According to r²SCAN+rVV10, a slab model of the tetragonal ZrO$_2$ (101) surface (P42/nmc, free-standing, 5 cation layers) (indices for (a, b, c) = (3.6, 3.6, 5.2) Å, substitutional NH on O sites, 4 per 45 Å² on each side) (remark: not checked against measurements) has a deviation of the cation interplanar spacing d_1,2 from its bulk value (planes indexed from the surface, averaged over the two film surfaces) of -2.6 % and a deviation of the cation interplanar spacing d_2,3 from its bulk value (planes indexed from the surface, averaged over the two film surfaces) of -0.2 %. According to r²SCAN+rVV10, a free-standing (110) film of 3 cation layers cut from tetragonal (P42/nmc) Hf0.5Zr0.5O2 (indexed on a 3.6 × 3.6 × 5.2 Å cell, Hf and Zr in alternate planes, bare) (remark: this method missed its lab check; the film left that phase as it relaxed, and what it became depends on the search) has a deviation of the cation interplanar spacing d_1,2 from its bulk value (planes indexed from the surface, averaged over the two film surfaces) of 7.3 %.